First-principles data

formula & symmetry & system & theory & remark & result \\
\hline
hexagonal B$_{6}$HfSc$_{2}$ & P6/mmm, hexagonal & neutral C in an interstitial position (C$_\text{i}$), 27-atom host supercell & DFT-PBEsol & - & DOS within ~0.4 eV of E$_{F}$ 0.209 states/eV per atom \\
CeFe2P2 & I4/mmm & point defect Y_Ce, 1 out of 5 & DFT-HSE06 & - & DOS within ~0.4 eV of E$_{F}$ 0.329 states/eV per atom \\
tetragonal Ba$_{3}$O$_{7}$Sc$_{2}$ & I4/mmm, tetragonal & neutral Ba self-interstitial (Ba$_\text{i}$), 24-atom host supercell & DFT (LDA) & - & DOS within ~0.4 eV of E$_{F}$ 0.798 states/eV per atom \\
tetragonal GeMoNi$_{14}$ & P4/mmm, tetragonal & neutral vacant Ni site (Va$_\text{Ni}$) (site 2 of 5), 32-atom host supercell & DFT-r2SCAN & - & DOS within ~0.4 eV of E$_{F}$ 0.956 states/eV per atom; spin polarization ratio near the Fermi energy -52.96 %; net spin magnetization integrated over the cell 11.7 μB; largest on-site spin moment 0.908 μB \\
A15 trimolybdenum silicide & Pm$\bar{3}$n, cubic & Co on the Mo site (Co$_\text{Mo}$), substitution level 1/24 & DFT (LDA) & - & DOS within ~0.4 eV of E$_{F}$ 0.567 states/eV per atom; net spin magnetization integrated over the cell 0.000 μB; largest on-site spin moment 0.000 μB \\
orthorhombic FeLa$_{2}$RuSi$_{4}$ & Amm2, orthorhombic & neutral vacant Ru site (Va$_\text{Ru}$), 32-atom host supercell & DFT-HSE06 & - & DOS within ~0.4 eV of E$_{F}$ 0.356 states/eV per atom \\
L21 AlAu$_{2}$Sc & - & neutral vacant Au site (Va$_\text{Au}$), 32-atom host supercell & DFT (LDA) & - & DOS within ~0.4 eV of E$_{F}$ 0.455 states/eV per atom \\
tetragonal CuP$_{2}$Zr & P4/nmm, tetragonal & Au on the Cu site (Au$_\text{Cu}$), substitution level 1/8 & DFT-r2SCAN & - & DOS within ~0.4 eV of E$_{F}$ 0.273 states/eV per atom \\
orthorhombic plutonium diantimonide(110) & Cmce, orthorhombic & 4.3 Å thick & optPBE-vdW & - & DOS within ~0.4 eV of E$_{F}$ 2.147 states/eV per atom; spin polarization ratio near the Fermi energy 90.43 %; largest on-site spin moment 5.115 μB \\
trigonal C$_{4}$NbTa$_{4}$Ti$_{3}$ & P3m1, trigonal & Sc on the Ti site (Sc$_\text{Ti}$) (site 1 of 3), 16.7% Sc substitution & DFT-r2SCAN & - & DOS within ~0.4 eV of E$_{F}$ 0.612 states/eV per atom \\
rhombohedral NiPd$_{3}$Se$_{6}$ & R3, rhombohedral & Br on the Se site (Br$_\text{Se}$) (site 1 of 2), substitution level 1/24 & DFT-HSE06 & doubtful & DOS within ~0.4 eV of E$_{F}$ 0.354 states/eV per atom \\
tetragonal FeNb$_{2}$ & I4/mmm, tetragonal & neutral vacant Fe site (Va$_\text{Fe}$), 27-atom host supercell & HISS & - & DOS within ~0.4 eV of E$_{F}$ 0.453 states/eV per atom; spin polarization ratio near the Fermi energy 8.77 %; net spin magnetization integrated over the cell 5.475 μB; largest on-site spin moment 2.633 μB \\
hexagonal Ni$_{2}$SbZr & P6$_{3}$/mmc, hexagonal & - & DFT-r2SCAN & - & DOS within ~0.4 eV of E$_{F}$ 0.600 states/eV per atom \\
HfRu2FeC & P4/mmm & neutral Hf-on-Ru antisite, 30-atom cell & HISS & - & DOS within ~0.4 eV of E$_{F}$ 0.164 states/eV per atom \\
orthorhombic palladium ditelluride & Pnma, orthorhombic & neutral C in an interstitial position (C$_\text{i}$), 24-atom host supercell & DFT-r2SCAN & - & DOS within ~0.4 eV of E$_{F}$ 0.411 states/eV per atom \\
Mg6ZnIn2 & P-62m & neutral In vacancy, 27-atom cell & r²SCAN+D3(BJ) & - & DOS within ~0.4 eV of E$_{F}$ 0.347 states/eV per atom \\
FeB-type titanium monosilicide & - & Ag on the Si site (Ag$_\text{Si}$), substitution level 1/16 & HSE03+SOC & - & DOS within ~0.4 eV of E$_{F}$ 0.406 states/eV per atom \\
In3Te2S2 & P-1 & - & mBEEF & - & DOS within ~0.4 eV of E$_{F}$ 0.230 states/eV per atom \\
hexagonal Al$_{5}$Co$_{2}$ & P6$_{3}$/mmc, hexagonal & Ir on the Co site (Ir$_\text{Co}$) (12-fold site), substitution level 1/8 & DFT-r2SCAN & - & DOS within ~0.4 eV of E$_{F}$ 0.244 states/eV per atom \\
rhombohedral Al$_{3}$PtTa$_{2}$ & R$\bar{3}$m, rhombohedral & neutral N in an interstitial position (N$_\text{i}$), 24-atom host supercell & AM05 & - & DOS within ~0.4 eV of E$_{F}$ 0.391 states/eV per atom \\
cubic NTi$_{3}$Zr & Pm$\bar{3}$m, cubic & neutral vacant N site (Va$_\text{N}$), 35-atom host supercell & DFT-r2SCAN & - & DOS within ~0.4 eV of E$_{F}$ 0.909 states/eV per atom \\
tetragonal CuPd$_{2}$ & I4/mmm, tetragonal & Zn on the Cu site (Zn$_\text{Cu}$), substitution level 1/9 & DFT-HSE06 & doubtful & DOS within ~0.4 eV of E$_{F}$ 0.496 states/eV per atom \\
Mn3Pt4Ni4 & Immm & - & DFT-r2SCAN & - & DOS within ~0.4 eV of E$_{F}$ 0.765 states/eV per atom; spin polarization ratio near the Fermi energy -31.04 %; largest on-site spin moment 3.991 μB \\
tetragonal Ge$_{7}$Sn$_{3}$ & I$\bar{4}$m2, tetragonal & neutral vacant Sn site (Va$_\text{Sn}$) (next to 4 Sn), 30-atom host supercell & DFT-r2SCAN & - & DOS within ~0.4 eV of E$_{F}$ 0.117 states/eV per atom \\